First-principles data

[LDA] Cu3Sn (P63/mmc), +3% uniaxial strain along [1-100] (remark: doubtful: the k-mesh, or the interpolation on it, may be too coarse): strain energy = 2.476 meV atom⁻¹
[SevenNet-l3i5 (machine-learned potential)] Ag₃Au₅ (I4/mmm), (110) in-plane biaxial strain of +2%: strain energy = 2.565 meV atom⁻¹, mean in-plane normal stress in the tension-positive convention = 1.052 GPa
[MACE-MPA-0 (machine-learned potential)] Rh2O3(II)-type In₂O₃, shear strain of +6.75% between the [010] and [100] directions: strain energy = 12.92 meV atom⁻¹, shear stress τ = 4.771 GPa
[MACE-MPA-0 (machine-learned potential)] LaYTa₂O₈ (P2), (010) in-plane biaxial strain of -2%: strain energy = 9.698 meV atom⁻¹, mean in-plane normal stress in the tension-positive convention = -5.873 GPa